Calculated properties

r²SCAN+rVV10 run on BaY2Te4 [I-42d, tetragonal] finished: bulk elastic modulus = 9 GPa
DFT (PBEsol) run on Re3B4 [P6_3/mmc, hexagonal] finished: bulk elastic modulus = 363 GPa
r²SCAN+rVV10 run on antifluorite Li2Te finished: bulk elastic modulus = 28 GPa
DFT (r2SCAN) run on Y3Si2As [Pmmn, orthorhombic] finished: bulk elastic modulus = 87 GPa
DFT (r2SCAN) run on Hg2Ti4N3 [P-3m1, trigonal] finished: bulk elastic modulus = 164 GPa
DFT (r2SCAN) run on ZnAl3GeN5 [P2_1, monoclinic] finished: bulk elastic modulus = 202 GPa
DFT (r2SCAN) run on Zr10ON10 [P3, trigonal] finished: bulk elastic modulus = 228 GPa
DFT (r2SCAN) run on Tl4BeAl4Si2S13 [I-4c2, tetragonal] finished: bulk elastic modulus = 17 GPa
DFT (r2SCAN) run on KTa(BO3)2 [Pa-3, cubic] finished: bulk elastic modulus = 84 GPa
DFT (r2SCAN) run on LiMg3Cu4Sb4 [P-43m] finished: bulk elastic modulus = 73 GPa
DFT (r2SCAN) run on Ba2Ag5Ga3 [P-4m2] finished: bulk elastic modulus = 54 GPa
DFT (r2SCAN) run on TlInS2 [R-3m, rhombohedral] finished: bulk elastic modulus = 54 GPa
DFT (r2SCAN) run on MgZnTiO4 [P4_122, tetragonal] finished: bulk elastic modulus = 171 GPa
DFT (r2SCAN) run on ScNi3 [R-3m, rhombohedral] finished: bulk elastic modulus = 168 GPa
DFT (r2SCAN) run on BiScO3 [Pnma, orthorhombic] finished: bulk elastic modulus = 104 GPa
DFT (r2SCAN) run on Ag7Au11In2 [Pmm2] finished: bulk elastic modulus = 125 GPa
DFT (r2SCAN) run on Hf2TiO3N2 [Cmc21] finished: bulk elastic modulus = 195 GPa
r²SCAN+D4 run on Li2LaBiTe [R-3m] finished: bulk elastic modulus = 21 GPa
DFT (r2SCAN) run on Hf11N15 [C2/m, monoclinic] finished: bulk elastic modulus = 204 GPa
DFT (r2SCAN) run on Ca2Bi2O7 [C2/c, monoclinic] finished: bulk elastic modulus = 118 GPa
DFT (r2SCAN) run on Ba2RhHO2 [Immm, orthorhombic] finished: bulk elastic modulus = 88 GPa
DFT (r2SCAN) run on α-CrPO4 finished: bulk elastic modulus = 122 GPa
DFT (r2SCAN) run on Hf4Au3AlN2 [P-3m1, trigonal] finished: bulk elastic modulus = 162 GPa
DFT (r2SCAN) run on RbMnZnAs2 [I-4m2, tetragonal] finished: bulk elastic modulus = 31 GPa